Simulation summary

Task: estimate the HSE06 result for hexagonal CuYbAs in P63/mmc.
Answer: theoretical minimum direct band gap 0.95 eV

Task: estimate the r2SCAN+rVV10 result for monoclinic WHg2O4 in C2/c.
Answer: density 9.67 g/cm³, formation energy with respect to competing phases -24 meV per atom and atomisation energy per atom 4.55 eV atom⁻¹

Task: estimate the r2SCAN+rVV10 result for KIrS2 in R-3m.
Answer: net spin moment 0.00 μ_B/atom

Q: What does r2SCAN+rVV10 give for monoclinic SnNa3S3 in C2/m?
A: The average volume per atom is 25.5 Å³ per atom.

Q: What does r2SCAN+D4 give for orthorhombic SiPCl in Pca21?
A: The average volume per atom is 23.0 Å³ per atom.

Task: estimate the r2SCAN+rVV10 result for orthorhombic CrSrTe2 in Cmcm.
Answer: largest principal effective mass of holes 0.65 m₀, energy separation to the next band at the valence band maximum 0.16 eV, minimum CB to CB+1 separation ΔE_min around the CBM 0.27 eV and minimum VB1–VB2 splitting over states near the VBM 0.00 eV

Task: estimate the r2SCAN, from the optical spectrum result for SrPa2Pt3P3 in P-6m2 (wavelength: 633, thickness: 10).
Answer: Drude plasma frequency 1.35 eV

Q: What does r2SCAN+rVV10 with independent particles and r2SCAN+rVV10's gap give for hexagonal WNb2SrSe6 in P-62m?
A: The ε∞ (IPA) is 11.10 and the spread of the absorption onset energy E_onset between polarisations is 0.65 eV.